Relaxed structures from a DFT study of the etch step *InCl + HCl(g) → *InCl-Cl + H (on 1 O) (HCl splitting its H-Cl bond; once the site has reacted with 1 HCl) on bare amorphous InGaZnO4

They can include metastable forms, forms that only their symmetry keeps from distorting, and reference structures, such as a clean host or a free molecule. Many lattices were held, and may come from another functional. Learned potentials proposed many of the starting structures, and made any amorphous part.

A slab (1 Cl, 12 Ga, 7 H, 12 In, 51 O and 12 Zn atoms), relaxed in r2SCAN+rVV10 with the first 49 atoms held:
95
Lattice="10.829 0 0 0.3179 10.7511 0 0 0 25" pbc="T T F"
H 6.159 1.301 6.038
H 9.985 6.903 6
O 6.706 1.677 6.732
H 1.831 8.44 6.737
O 10.09 6.826 6.95
O 8.868 9.608 7.05
H 6.772 5.285 7.134
O 2.513 8.651 7.381
H 3.297 10.146 7.561
Zn 3.717 7.121 7.902
Zn 6.086 3.032 8.03
O 6.423 4.947 7.963
O 2.601 5.678 8.016
In 7.698 0.346 8.124
Zn 0.766 6.134 8.088
Ga 9.493 8.29 8.071
O 3.888 10.652 8.162
O 5.386 7.717 8.442
O 4.489 2.702 9.114
O 0.259 7.92 9.051
O 1.716 3.176 9.243
Zn 1.709 9.127 9.236
Ga 4.83 9.322 9.173
O 7.258 2.042 9.269
In 2.622 1.39 9.402
H 9.552 5.044 9.396
O 10.501 5.272 9.447
O 6.345 10.305 9.376
O 8.415 7.617 9.45
In 3.377 4.463 9.578
In 6.727 6.307 9.645
O 9.246 10.389 9.787
O 0.994 0.127 9.881
O 3.435 8.629 10.243
In 5.629 1.426 10.6
O 8.09 4.944 10.619
O 4.987 5.459 10.582
Ga 10.218 0.599 10.681
O 9.913 2.411 10.734
Zn 8.079 2.971 10.749
In 10.23 7.105 10.838
In 7.68 9.351 10.783
In 0.573 3.853 10.89
O 3.678 0.929 11.12
O 2.184 5.177 11.183
Zn 4.381 7.154 11.381
O 6.287 7.765 11.385
O 6.467 2.804 11.964
Zn 2.419 8.977 11.968
O 6.577 0.069 12.01
O 0.617 8.406 11.998
O 10.426 5.524 12.211
O 8.835 8.298 12.184
O 1.524 2.45 12.269
Zn 5.703 4.558 12.289
Ga 8.687 5 12.421
O 9.986 0.29 12.549
Ga 2.907 1.243 12.855
O 3.257 7.287 12.933
Ga 7.153 7.526 13.123
Ga 10.226 9.24 13.107
In 2.42 5.356 13.228
O 7.154 5.666 13.185
O 8.995 3.39 13.292
O 2.988 10.179 13.306
In 10.705 2.1 13.534
O 4.304 4.563 13.632
In 6.416 1.178 13.678
O 4.38 1.674 13.936
O 5.885 8.438 14.265
Zn 3.974 8.515 14.311
O 8.452 7.799 14.55
O 1.569 1.47 14.657
O 1.22 4.493 14.72
Ga 4.691 3.28 14.899
O 10.748 9.58 14.894
O 6.559 2.876 14.997
Ga 8.3 3.372 15.037
Zn 1.954 10.379 15.077
O 7.636 10.666 15.206
O 9.57 2.05 15.444
Zn 9.19 0.202 15.478
Ga 7.175 8.913 15.53
O 2.626 8.686 15.679
O 8.926 4.926 15.851
Ga 10.825 5.017 15.946
Zn 0.933 8.051 15.86
Ga 8.696 6.816 16.113
In 1.992 2.617 16.328
O 10.575 6.783 16.443
O 3.82 3.38 16.455
O 7.557 7.905 17.017
O 0.55 3.868 17.316
Cl 1.258 0.624 17.601
H 10.679 3.328 17.707

A slab (1 Cl, 12 Ga, 7 H, 12 In, 51 O and 12 Zn atoms), relaxed in r2SCAN+rVV10 with the first 49 atoms held:
95
Lattice="10.829 0 0 0.3179 10.7511 0 0 0 25" pbc="T T F"
H 6.159 1.301 6.038
H 9.985 6.903 6
O 6.706 1.677 6.732
H 1.831 8.44 6.737
O 10.09 6.826 6.95
O 8.868 9.608 7.05
H 6.772 5.285 7.134
O 2.513 8.651 7.381
H 3.297 10.146 7.561
Zn 3.717 7.121 7.902
Zn 6.086 3.032 8.03
O 6.423 4.947 7.963
O 2.601 5.678 8.016
In 7.698 0.346 8.124
Zn 0.766 6.134 8.088
Ga 9.493 8.29 8.071
O 3.888 10.652 8.162
O 5.386 7.717 8.442
O 4.489 2.702 9.114
O 0.259 7.92 9.051
O 1.716 3.176 9.243
Zn 1.709 9.127 9.236
Ga 4.83 9.322 9.173
O 7.258 2.042 9.269
In 2.622 1.39 9.402
H 9.552 5.044 9.396
O 10.501 5.272 9.447
O 6.345 10.305 9.376
O 8.415 7.617 9.45
In 3.377 4.463 9.578
In 6.727 6.307 9.645
O 9.246 10.389 9.787
O 0.994 0.127 9.881
O 3.435 8.629 10.243
In 5.629 1.426 10.6
O 8.09 4.944 10.619
O 4.987 5.459 10.582
Ga 10.218 0.599 10.681
O 9.913 2.411 10.734
Zn 8.079 2.971 10.749
In 10.23 7.105 10.838
In 7.68 9.351 10.783
In 0.573 3.853 10.89
O 3.678 0.929 11.12
O 2.184 5.177 11.183
Zn 4.381 7.154 11.381
O 6.287 7.765 11.385
O 6.467 2.804 11.964
Zn 2.419 8.977 11.968
O 6.57 0.066 12.009
O 0.621 8.397 11.999
O 10.429 5.517 12.203
O 8.841 8.297 12.179
O 1.518 2.43 12.287
Zn 5.707 4.574 12.263
Ga 8.693 4.988 12.432
O 9.978 0.285 12.545
Ga 2.901 1.235 12.836
O 3.244 7.288 12.914
Ga 7.162 7.524 13.119
Ga 10.237 9.236 13.11
In 2.337 5.393 13.235
O 7.153 5.662 13.18
O 8.983 3.373 13.296
O 2.98 10.192 13.313
In 10.702 2.087 13.559
O 4.278 4.609 13.617
In 6.44 1.155 13.686
O 4.383 1.67 13.919
O 5.872 8.417 14.249
Zn 3.972 8.467 14.31
O 8.445 7.816 14.548
O 1.533 1.479 14.743
O 1.193 4.543 14.728
Ga 4.739 3.29 14.759
O 10.757 9.583 14.893
O 6.562 2.868 15.02
Ga 8.331 3.373 15.065
Zn 2.07 10.391 15.143
O 7.574 10.643 15.238
Zn 9.139 0.144 15.436
O 9.533 1.983 15.423
Ga 7.137 8.875 15.543
O 2.616 8.628 15.65
O 8.944 4.923 15.849
Zn 0.908 8.027 15.817
Ga 10.879 5.001 16.135
Ga 8.694 6.788 16.094
In 1.769 2.631 16.438
O 3.834 3.364 16.387
O 10.547 6.808 16.464
O 7.505 7.836 17
H 4.344 2.963 17.103
O 0.615 3.908 17.428
Cl 2.263 0.547 17.607

A slab (1 Cl, 12 Ga, 7 H, 12 In, 51 O and 12 Zn atoms), relaxed in r2SCAN+rVV10 with the first 49 atoms held:
95
Lattice="10.829 0 0 0.3179 10.7511 0 0 0 27.5" pbc="T T F"
H 6.159 1.301 6.038
H 9.985 6.903 6
O 6.706 1.677 6.732
H 1.831 8.44 6.737
O 10.09 6.826 6.95
O 8.868 9.608 7.05
H 6.772 5.285 7.134
O 2.513 8.651 7.381
H 3.297 10.146 7.561
Zn 3.717 7.121 7.902
Zn 6.086 3.032 8.03
O 6.423 4.947 7.963
O 2.601 5.678 8.016
In 7.698 0.346 8.124
Zn 0.766 6.134 8.088
Ga 9.493 8.29 8.071
O 3.888 10.652 8.162
O 5.386 7.717 8.442
O 4.489 2.702 9.114
O 0.259 7.92 9.051
O 1.716 3.176 9.243
Zn 1.709 9.127 9.236
Ga 4.83 9.322 9.173
O 7.258 2.042 9.269
In 2.622 1.39 9.402
H 9.552 5.044 9.396
O 10.501 5.272 9.447
O 6.345 10.305 9.376
O 8.415 7.617 9.45
In 3.377 4.463 9.578
In 6.727 6.307 9.645
O 9.246 10.389 9.787
O 0.994 0.127 9.881
O 3.435 8.629 10.243
In 5.629 1.426 10.6
O 8.09 4.944 10.619
O 4.987 5.459 10.582
Ga 10.218 0.599 10.681
O 9.913 2.411 10.734
Zn 8.079 2.971 10.749
In 10.23 7.105 10.838
In 7.68 9.351 10.783
In 0.573 3.853 10.89
O 3.678 0.929 11.12
O 2.184 5.177 11.183
Zn 4.381 7.154 11.381
O 6.287 7.765 11.385
O 6.467 2.804 11.964
Zn 2.419 8.977 11.968
O 6.577 0.069 12.009
O 0.617 8.406 11.998
O 10.427 5.524 12.211
O 8.835 8.298 12.184
O 1.523 2.448 12.268
Zn 5.703 4.558 12.287
Ga 8.687 5.002 12.421
O 9.984 0.291 12.549
Ga 2.907 1.243 12.852
O 3.257 7.29 12.932
Ga 7.152 7.527 13.123
Ga 10.226 9.241 13.107
In 2.42 5.358 13.226
O 7.154 5.667 13.185
O 8.995 3.39 13.29
O 2.985 10.181 13.307
In 10.705 2.1 13.533
O 4.305 4.565 13.629
In 6.415 1.178 13.677
O 4.38 1.676 13.933
O 5.886 8.443 14.262
Zn 3.974 8.521 14.306
O 8.453 7.802 14.548
O 1.567 1.473 14.659
O 1.22 4.492 14.715
Ga 4.691 3.281 14.896
O 10.75 9.581 14.893
O 6.558 2.876 14.997
Ga 8.299 3.372 15.035
Zn 1.959 10.384 15.085
O 7.637 10.667 15.203
O 9.569 2.052 15.444
Zn 9.191 0.204 15.473
Ga 7.175 8.915 15.529
O 2.628 8.688 15.679
O 8.925 4.928 15.849
Ga 10.823 5.018 15.938
Zn 0.935 8.053 15.861
Ga 8.696 6.817 16.11
In 1.992 2.623 16.328
O 10.576 6.783 16.437
O 3.82 3.384 16.453
O 7.558 7.907 17.016
O 0.546 3.871 17.311
Cl 1.268 0.63 17.605
H 10.674 3.328 17.696

A slab (2 Cl, 12 Ga, 8 H, 12 In, 51 O and 12 Zn atoms), relaxed in r2SCAN+rVV10 with the first 49 atoms held:
97
Lattice="10.829 0 0 0.3179 10.7511 0 0 0 27.5" pbc="T T F"
H 6.159 1.301 6.038
H 9.985 6.903 6
O 6.706 1.677 6.732
H 1.831 8.44 6.737
O 10.09 6.826 6.95
O 8.868 9.608 7.05
H 6.772 5.285 7.134
O 2.513 8.651 7.381
H 3.297 10.146 7.561
Zn 3.717 7.121 7.902
Zn 6.086 3.032 8.03
O 6.423 4.947 7.963
O 2.601 5.678 8.016
In 7.698 0.346 8.124
Zn 0.766 6.134 8.088
Ga 9.493 8.29 8.071
O 3.888 10.652 8.162
O 5.386 7.717 8.442
O 4.489 2.702 9.114
O 0.259 7.92 9.051
O 1.716 3.176 9.243
Zn 1.709 9.127 9.236
Ga 4.83 9.322 9.173
O 7.258 2.042 9.269
In 2.622 1.39 9.402
H 9.552 5.044 9.396
O 10.501 5.272 9.447
O 6.345 10.305 9.376
O 8.415 7.617 9.45
In 3.377 4.463 9.578
In 6.727 6.307 9.645
O 9.246 10.389 9.787
O 0.994 0.127 9.881
O 3.435 8.629 10.243
In 5.629 1.426 10.6
O 8.09 4.944 10.619
O 4.987 5.459 10.582
Ga 10.218 0.599 10.681
O 9.913 2.411 10.734
Zn 8.079 2.971 10.749
In 10.23 7.105 10.838
In 7.68 9.351 10.783
In 0.573 3.853 10.89
O 3.678 0.929 11.12
O 2.184 5.177 11.183
Zn 4.381 7.154 11.381
O 6.287 7.765 11.385
O 6.467 2.804 11.964
Zn 2.419 8.977 11.968
O 6.565 0.068 12.014
O 0.613 8.423 11.967
O 10.419 5.527 12.195
O 8.826 8.308 12.193
Zn 5.689 4.557 12.282
O 1.53 2.426 12.38
Ga 8.676 5.011 12.42
O 10.033 0.318 12.549
Ga 2.935 1.234 12.811
O 3.266 7.307 12.943
Ga 7.145 7.527 13.133
Ga 10.219 9.271 13.084
In 2.35 5.407 13.225
O 7.124 5.663 13.175
O 8.957 3.401 13.272
O 2.95 10.209 13.29
O 4.243 4.561 13.616
In 6.486 1.141 13.713
In 10.717 2.129 13.652
O 4.391 1.611 13.923
O 5.895 8.473 14.277
Zn 3.984 8.504 14.359
O 1.085 4.502 14.574
O 8.437 7.741 14.556
Ga 4.635 3.231 14.786
O 10.732 9.519 14.849
Zn 1.834 10.292 14.923
O 1.486 1.431 14.963
O 6.489 2.88 15.032
Ga 8.249 3.394 15.012
O 7.726 10.656 15.23
O 9.483 2.068 15.402
Ga 7.225 8.914 15.535
O 2.604 8.692 15.681
Zn 9.269 0.184 15.808
O 8.905 4.904 15.883
Ga 10.824 4.961 15.918
Zn 0.894 8.058 15.911
Ga 8.712 6.794 16.135
O 3.611 3.302 16.337
O 10.588 6.722 16.472
In 1.753 2.114 16.844
O 7.588 7.909 17.031
H 4.129 3.184 17.147
O 0.521 3.796 17.305
Cl 10.707 0.179 17.616
H 10.618 3.544 17.883
Cl 2.93 1.55 18.795

A slab (2 Cl, 12 Ga, 8 H, 12 In, 51 O and 12 Zn atoms), relaxed in r2SCAN+rVV10 with the first 49 atoms held:
97
Lattice="10.829 0 0 0.3179 10.7511 0 0 0 27.5" pbc="T T F"
H 6.159 1.301 6.038
H 9.985 6.903 6
O 6.706 1.677 6.732
H 1.831 8.44 6.737
O 10.09 6.826 6.95
O 8.868 9.608 7.05
H 6.772 5.285 7.134
O 2.513 8.651 7.381
H 3.297 10.146 7.561
Zn 3.717 7.121 7.902
Zn 6.086 3.032 8.03
O 6.423 4.947 7.963
O 2.601 5.678 8.016
In 7.698 0.346 8.124
Zn 0.766 6.134 8.088
Ga 9.493 8.29 8.071
O 3.888 10.652 8.162
O 5.386 7.717 8.442
O 4.489 2.702 9.114
O 0.259 7.92 9.051
O 1.716 3.176 9.243
Zn 1.709 9.127 9.236
Ga 4.83 9.322 9.173
O 7.258 2.042 9.269
In 2.622 1.39 9.402
H 9.552 5.044 9.396
O 10.501 5.272 9.447
O 6.345 10.305 9.376
O 8.415 7.617 9.45
In 3.377 4.463 9.578
In 6.727 6.307 9.645
O 9.246 10.389 9.787
O 0.994 0.127 9.881
O 3.435 8.629 10.243
In 5.629 1.426 10.6
O 8.09 4.944 10.619
O 4.987 5.459 10.582
Ga 10.218 0.599 10.681
O 9.913 2.411 10.734
Zn 8.079 2.971 10.749
In 10.23 7.105 10.838
In 7.68 9.351 10.783
In 0.573 3.853 10.89
O 3.678 0.929 11.12
O 2.184 5.177 11.183
Zn 4.381 7.154 11.381
O 6.287 7.765 11.385
O 6.467 2.804 11.964
Zn 2.419 8.977 11.968
O 6.541 0.057 12.02
O 0.605 8.433 11.956
O 10.437 5.519 12.216
O 8.821 8.275 12.184
Zn 5.709 4.56 12.271
O 1.491 2.468 12.422
Ga 8.692 4.998 12.427
O 9.94 0.288 12.515
Ga 2.921 1.27 12.802
O 3.25 7.328 12.936
Ga 7.121 7.529 13.139
Ga 10.2 9.239 13.087
In 2.391 5.414 13.22
O 7.15 5.664 13.177
O 9.004 3.388 13.307
O 2.898 10.254 13.281
In 10.617 1.992 13.613
O 4.28 4.596 13.582
In 6.393 1.147 13.71
O 4.334 1.704 13.946
O 5.805 8.435 14.268
Zn 3.895 8.449 14.436
O 8.381 7.834 14.571
O 1.283 4.648 14.818
O 10.703 9.625 14.812
Ga 4.709 3.339 14.853
O 1.33 1.449 14.969
O 6.528 2.886 14.97
Ga 8.258 3.396 15.034
Zn 1.878 10.344 14.964
O 7.591 10.675 15.249
O 9.445 2.045 15.518
Ga 7.089 8.933 15.539
O 2.519 8.726 15.74
Zn 9.144 0.145 15.798
O 8.862 4.988 15.778
Ga 10.75 5.107 15.951
Ga 8.615 6.855 16.146
In 2.017 2.917 16.187
Zn 0.715 8.341 16.181
O 3.881 3.508 16.434
O 10.481 6.824 16.528
H 10.412 2.989 16.9
O 7.417 7.9 17.022
O 0.261 3.666 17.137
Cl 10.529 10.055 17.728
H 1.039 0.398 18.001
Cl 2.199 1.044 18.193

A slab (2 Cl, 12 Ga, 8 H, 12 In, 51 O and 12 Zn atoms), relaxed in r2SCAN+rVV10 with the first 49 atoms held:
97
Lattice="10.829 0 0 0.3179 10.7511 0 0 0 27.5" pbc="T T F"
H 6.159 1.301 6.038
H 9.985 6.903 6
O 6.706 1.677 6.732
H 1.831 8.44 6.737
O 10.09 6.826 6.95
O 8.868 9.608 7.05
H 6.772 5.285 7.134
O 2.513 8.651 7.381
H 3.297 10.146 7.561
Zn 3.717 7.121 7.902
Zn 6.086 3.032 8.03
O 6.423 4.947 7.963
O 2.601 5.678 8.016
In 7.698 0.346 8.124
Zn 0.766 6.134 8.088
Ga 9.493 8.29 8.071
O 3.888 10.652 8.162
O 5.386 7.717 8.442
O 4.489 2.702 9.114
O 0.259 7.92 9.051
O 1.716 3.176 9.243
Zn 1.709 9.127 9.236
Ga 4.83 9.322 9.173
O 7.258 2.042 9.269
In 2.622 1.39 9.402
H 9.552 5.044 9.396
O 10.501 5.272 9.447
O 6.345 10.305 9.376
O 8.415 7.617 9.45
In 3.377 4.463 9.578
In 6.727 6.307 9.645
O 9.246 10.389 9.787
O 0.994 0.127 9.881
O 3.435 8.629 10.243
In 5.629 1.426 10.6
O 8.09 4.944 10.619
O 4.987 5.459 10.582
Ga 10.218 0.599 10.681
O 9.913 2.411 10.734
Zn 8.079 2.971 10.749
In 10.23 7.105 10.838
In 7.68 9.351 10.783
In 0.573 3.853 10.89
O 3.678 0.929 11.12
O 2.184 5.177 11.183
Zn 4.381 7.154 11.381
O 6.287 7.765 11.385
O 6.467 2.804 11.964
Zn 2.419 8.977 11.968
O 0.611 8.426 11.95
O 6.548 0.057 12.017
Zn 5.743 4.579 12.222
O 10.45 5.523 12.225
O 8.825 8.275 12.184
O 1.494 2.453 12.357
Ga 8.703 4.998 12.43
O 9.93 0.273 12.499
Ga 2.908 1.255 12.821
O 3.245 7.308 12.937
Ga 7.132 7.532 13.141
Ga 10.215 9.229 13.095
In 2.365 5.408 13.223
O 7.159 5.664 13.18
O 9.019 3.386 13.289
O 2.955 10.221 13.282
In 10.641 1.964 13.576
O 4.296 4.63 13.553
In 6.436 1.081 13.739
O 4.373 1.693 13.937
O 5.817 8.427 14.269
Zn 3.9 8.438 14.436
O 8.402 7.823 14.571
Ga 4.809 3.337 14.693
O 1.484 1.453 14.803
O 10.744 9.652 14.796
O 1.348 4.545 14.858
O 6.581 2.855 15.008
Ga 8.341 3.355 15.036
Zn 1.922 10.331 14.983
O 7.587 10.636 15.292
O 9.508 1.976 15.44
Ga 7.095 8.883 15.568
O 2.522 8.695 15.738
Zn 9.159 0.105 15.839
O 8.949 4.928 15.822
Ga 10.841 5.129 15.966
Ga 8.655 6.819 16.13
In 1.945 2.748 16.292
O 3.92 3.6 16.318
Zn 0.706 8.438 16.278
O 10.514 6.845 16.47
O 7.391 7.782 17.005
H 4.356 3.143 17.053
O 0.573 3.978 17.345
Cl 10.396 9.948 17.73
H 10.734 3.516 17.865
Cl 2.581 1.227 18.005

A slab (1 Cl, 12 Ga, 7 H, 12 In, 51 O and 12 Zn atoms), relaxed in r2SCAN+rVV10 with the first 49 atoms held:
95
Lattice="10.829 0 0 0.3179 10.7511 0 0 0 27.5" pbc="T T F"
H 6.159 1.301 6.038
H 9.985 6.903 6
O 6.706 1.677 6.732
H 1.831 8.44 6.737
O 10.09 6.826 6.95
O 8.868 9.608 7.05
H 6.772 5.285 7.134
O 2.513 8.651 7.381
H 3.297 10.146 7.561
Zn 3.717 7.121 7.902
Zn 6.086 3.032 8.03
O 6.423 4.947 7.963
O 2.601 5.678 8.016
In 7.698 0.346 8.124
Zn 0.766 6.134 8.088
Ga 9.493 8.29 8.071
O 3.888 10.652 8.162
O 5.386 7.717 8.442
O 4.489 2.702 9.114
O 0.259 7.92 9.051
O 1.716 3.176 9.243
Zn 1.709 9.127 9.236
Ga 4.83 9.322 9.173
O 7.258 2.042 9.269
In 2.622 1.39 9.402
H 9.552 5.044 9.396
O 10.501 5.272 9.447
O 6.345 10.305 9.376
O 8.415 7.617 9.45
In 3.377 4.463 9.578
In 6.727 6.307 9.645
O 9.246 10.389 9.787
O 0.994 0.127 9.881
O 3.435 8.629 10.243
In 5.629 1.426 10.6
O 8.09 4.944 10.619
O 4.987 5.459 10.582
Ga 10.218 0.599 10.681
O 9.913 2.411 10.734
Zn 8.079 2.971 10.749
In 10.23 7.105 10.838
In 7.68 9.351 10.783
In 0.573 3.853 10.89
O 3.678 0.929 11.12
O 2.184 5.177 11.183
Zn 4.381 7.154 11.381
O 6.287 7.765 11.385
O 6.467 2.804 11.964
Zn 2.419 8.977 11.968
O 6.537 0.056 12.017
O 0.605 8.428 11.957
O 10.439 5.517 12.212
O 8.819 8.269 12.183
Zn 5.709 4.56 12.274
Ga 8.694 4.996 12.429
O 9.927 0.276 12.505
O 1.482 2.471 12.455
Ga 2.919 1.268 12.798
O 3.257 7.34 12.935
Ga 7.119 7.53 13.143
Ga 10.196 9.228 13.094
In 2.391 5.443 13.21
O 7.149 5.663 13.177
O 9.012 3.388 13.308
O 2.876 10.263 13.28
In 10.598 1.952 13.624
O 4.272 4.598 13.593
In 6.396 1.132 13.714
O 4.334 1.705 13.938
O 5.795 8.438 14.263
Zn 3.887 8.439 14.462
O 8.375 7.838 14.576
Ga 4.73 3.331 14.847
O 1.274 4.708 14.816
O 10.697 9.637 14.806
O 1.316 1.434 15.015
O 6.537 2.88 14.964
Ga 8.266 3.395 15.034
Zn 1.855 10.319 14.963
O 7.579 10.673 15.258
O 9.436 2.033 15.512
Ga 7.074 8.932 15.543
O 2.497 8.701 15.741
O 8.856 4.987 15.786
Zn 9.131 0.131 15.852
In 2.021 3.015 16.038
Ga 10.735 5.126 15.975
Ga 8.604 6.863 16.158
Zn 0.68 8.406 16.274
O 3.891 3.459 16.437
O 10.466 6.834 16.546
H 10.454 2.964 16.886
O 7.369 7.876 17.014
O 0.298 3.65 17.114
Cl 10.488 10.024 17.72
